Simulation summary

F diffusion along the coincidence interface of W(110) with N-terminated TiN(111), matched at 14:13 surface cells, rotated by 0.8°, TiN strained by 0.8% and -2.2%
functional: RPBE
remark: the same calculation in r2SCAN missed its lab check; an idealized interface; metastable, as the host can rebuild around the defect
E$_{segr}$ vs the solute in its ground-state site in bulk W (<0 = bound): -3.53 eV

H-decorated Σ7(321)/[-111] STGB in bcc-W, solute coverage 1.06 atoms/nm²
functional: RPBE
remark: the same calculation in r2SCAN missed its lab check
segregation energy at the most stable site, relative to the most stable site in bulk W (negative = bound): -0.96 eV